DFT results

| Compound | Symmetry | Case | Functional | Remark | Result |
|---|---|---|---|---|---|
| Y4NO3 | #221 | - | DFT (PBEsol) | - | VRH Poisson's ratio 0.228; isotropic aggregate V_P 7.089 km/s; polycrystalline transverse sound velocity 4.208 km/s; Debye temperature (elastic) 580.8 K |
| LaSc5O9 | Cm | -2.4% uniaxial strain along [010], other dimensions held | DFT (PBEsol) | - | E_strained − E_unstrained 6.356 meV per atom; σ (uniaxial, tension positive) -7.369 GPa |
| Y3AlN | #221 | +0.8% biaxial strain in the (111) plane | DFT (PBEsol) | - | ρλ along the c-axis 22.43 10⁻¹⁶ Ω m²; E_strained − E_unstrained 1.723 meV per atom; mean in-plane stress σ_∥ (positive = tensile) 1.604 GPa |
| CdZnGaAl2 | #107 | - | DFT (r2SCAN) | - | ρλ along the c-axis 28.62 10⁻¹⁶ Ω m² |
| half-Heusler MgPtSb | #216 | - | r2SCAN-L | - | density of states N(E) averaged over approximately E_F ± 0.2 eV 0.422 states/eV per atom; mean carrier speed at the Fermi energy 7.879 10⁵ m/s |
| Pt4Zn6LiAu | #139 | - | DFT (PBEsol) | - | density of states N(E) averaged over approximately E_F ± 0.4 eV 0.222 states/eV per atom; isotropic shear modulus μ (Hill approximation) 58.50 GPa; Hill-averaged Young's modulus 155.6 GPa; elastic tensor component C11 224.4 GPa; elastic tensor component C12 108.8 GPa; elastic tensor component C13 133.0 GPa |
| stannite-type CuMn2InSe4 | I-42m | - | DFT (PBEsol) | - | max. atomic spin moment m_s 4.001 μ_B |
| monoclinic Ba2BiSbO6 | - | +2% uniaxial strain along [100] | M06-SX | - | computed band gap 3.15 eV |
| ordered In0.5Ga0.5MoO4 | #164 | - | DSH | - | computed band gap 5.17 eV |
| V6PtNi | #200 | - | SCAN+rVV10 | - | E_f -0.43 eV/atom |
| V2Al3Zn3 | C222 | - | MACE-MPA-0 (machine-learned potential) | - | compression modulus 114 GPa |
| Ba3CaRu2O9 | P-3m1 | - | DFT (r2SCAN) | - | density of states N(E) averaged over approximately E_F ± 0.4 eV 0.617 states/eV per atom |
| WNi3 | Pm-3m | - | hybrid DFT (HSE06) | - | density of states N(E) averaged over approximately E_F ± 0.2 eV 0.484 states/eV per atom; degree of spin polarisation around E_F 90.96 %; max. atomic spin moment m_s 0.852 μ_B |
| ordered Mg0.4Zn0.2Cd0.4S | #44 | - | DFT-LDA | doubtful: it includes the strain energy of another functional's geometry | E_f -1.04 eV/atom |
| CsBe2BO3F2 | R32 | - | DFT (PBEsol) | - | E_f -2.89 eV/atom |
| ordered Sn0.5Ge0.5 | #166 | +1% biaxial strain in the (0001) plane | DFT (r2SCAN) | - | atomic volume 29.6 A^3/atom |
| CdTi2C | #160 | - | rMS-RPBEl | - | atomic volume 15.1 A^3/atom |
| TiV2CN2 | #8 | - | SevenNet-l3i5 (machine-learned potential) | - | E_f -1.01 eV/atom |
| LuGa3Al2P6 | #156 | - | DFT (r2SCAN) | - | one-third of the trace of the high-frequency dielectric tensor 8.465; n_avg (long-wavelength limit, mean over directions) 2.909 |
| Zn4Cu | #139 | on the lattice of Pt4Cu | DFT (r2SCAN) | - | density of states N(E) averaged over approximately E_F ± 0.2 eV 0.273 states/eV per atom |
| A15 Nb3Rh | - | -1% uniaxial strain along [110] | hybrid DFT (HSE06) | without LO-TO splitting | top zone-centre optical mode 329 1/cm |
| ZnGa2Se2 | #166 | - | DFT-LDA | - | E_f -0.19 eV/atom |
| Na2CdGeSe3S | Cm | - | DFT (PBEsol) | - | electron effective mass m* 0.41 m_0 |
| Sr2CuAl | #160 | - | MACE-MPA-0 (machine-learned potential) | - | compression modulus 19 GPa |